With HSE06, we obtain for interstitial H near the interface of amorphous SiO2 on β-Ga2O3(010) (2.1 Å into the β-Ga2O3 from interface 2, bonded to 1 O at charge +1, bonded to 1 O at charge -1) (remark: one site in one model; one charge is only metastable; the H stays a proton, with its electrons on the stack's own atoms; this method missed its lab check) a (+1/-1) defect level above E_V of β-Ga2O3 of 4.37 eV, a transition level below conduction band of β-Ga2O3 (+1/-1) of -0.18 eV, a trap energy E_T − E_V for the +1/-1 transition, with respect to the a-SiO2 valence band of 4.14 eV and a (+1/-1) charge transition level below the CBM of amorphous SiO2 of 3.33 eV.
Calculations on a single O vacancy in the near-interface region of an amorphous Al2O3/(-201)-oriented β-Ga2O3 structure (β-Ga2O3 side of interface 1, 1.1 Å deep, site bound to 3 Ga atoms) with TASK (remark: one site in one model; a metastable level in HSE06; the same calculation in HSE06 missed its lab check) yield a (+1/0) defect level above E_V of β-Ga2O3 of 1.25 eV.